First-principles data

Task: estimate the scalar-relativistic ωB97M-V result for an isolated neutral Ne–Ta atom pair (lowest electronic state obtained, classical binary collision, repulsive part of the potential only, energy in the centre-of-mass frame) (remark: not checked against measurements).
Answer: transport cross-section σ$_{tr}$ at E = 100 eV 3.28 Å², transport cross-section σ$_{tr}$ at E = 300 eV 1.95 Å², transport cross-section σ$_{tr}$ at E = 1000 eV 1.02 Å² and transport cross-section σ$_{tr}$ at E = 3000 eV 0.509 Å²